With HSE06, we obtain for BaMg5P4 (P-3m1) (+0.75% uniaxial strain along [1-100]) a theoretical VBM–CBM gap of 1.49 eV.
Calculations on ZrMoGeS$_6$ (P3m1, trigonal) with HSE06 yield a theoretical VBM–CBM gap of 0.00 eV.
Calculations on MgBi$_4$O$_8$ (P$\bar{1}$, triclinic) (+2% biaxial strain in the (001) plane, other dimensions held) with HISS yield a theoretical VBM–CBM gap of 2.61 eV.
Calculations on NbMoAl6 (P4/mmm) with HSE06 yield a theoretical VBM–CBM gap of 0.00 eV.
Calculations on LiHgBiF$_6$ (P3, trigonal) with r2SCAN yield a theoretical VBM–CBM gap of 3.58 eV.
Calculations on Rb$_4$SeS$_5$ (Cm, monoclinic) with TM yield a theoretical VBM–CBM gap of 1.40 eV.
With HSE06, we obtain for Zn$_2$AlBiO$_6$ (R3, rhombohedral) (-1% biaxial strain in the (11-20) plane) a theoretical VBM–CBM gap of 2.49 eV.
Calculations on Ti$_2$Co (I4/mcm, tetragonal) with HSE06 yield a theoretical VBM–CBM gap of 0.00 eV. When Ti2Co (Fd-3m) is measured, the band gap is 0 eV (a metal, no gap).
With PBEsol, we obtain for TiNbRu$_3$Ga (Amm2, orthorhombic) a theoretical VBM–CBM gap of 0.00 eV.
With rMGGAC, we obtain for MgCd3Se4 (P-43m) a theoretical VBM–CBM gap of 2.34 eV.
With TM, we obtain for B2 PdAl a theoretical VBM–CBM gap of 0.00 eV.
Calculations on Al$_3$In$_2$P$_4$Sb (P1, triclinic) with v2-sregTM yield a theoretical VBM–CBM gap of 1.59 eV.
With PBEsol+DMFT, we obtain for Ta$_4$Mo$_3$ (P6/mmm, hexagonal) a theoretical VBM–CBM gap of 0.00 eV.
With PBE0, we obtain for CaGeF$_6$ (R$\bar{3}$, rhombohedral) a theoretical VBM–CBM gap of 9.76 eV.
With BEEF-vdW, we obtain for NbW2CN2 (Cm) a theoretical VBM–CBM gap of 0.00 eV.
Calculations on Mg4Te3Se (Pm-3m) with HSE06 yield a theoretical VBM–CBM gap of 1.07 eV.
Calculations on CaMg5Se6 (C2/m) with DD-RSH-CAM yield a theoretical VBM–CBM gap of 3.43 eV.
Calculations on zinc telluride (F$\bar{4}$3m, cubic) with PBEsol+D3(BJ) yield a theoretical VBM–CBM gap of 1.45 eV. In the lab, ZnTe (F-43m) shows a band gap of 2.25 eV (cubic, 300 K).
With BLYP, we obtain for InGa$_3$Al$_2$Sb$_6$ (P3m1, trigonal) a theoretical VBM–CBM gap of 0.00 eV.
With GW (G0W0 from PBEsol), we obtain for cadmoselite (cadmium selenide) (+1% uniaxial strain along [1-100]) a theoretical VBM–CBM gap of 1.19 eV. When unstrained CdSe (P63mc) is measured, the band gap is 1.74 eV (300 K).
Calculations on As$_2$SnSe$_5$ (P1, triclinic) with TM yield a theoretical VBM–CBM gap of 1.03 eV.
Calculations on BaY (P$\bar{3}$m1, trigonal) with HSE06 yield a theoretical VBM–CBM gap of 0.00 eV.
With HISS, we obtain for CuGa$_2$AsS$_2$ (I$\bar{4}$m2, tetragonal) a theoretical VBM–CBM gap of 1.69 eV.
With DD-RSH-CAM, we obtain for RbKSSe (P3m1, trigonal) a theoretical VBM–CBM gap of 3.46 eV.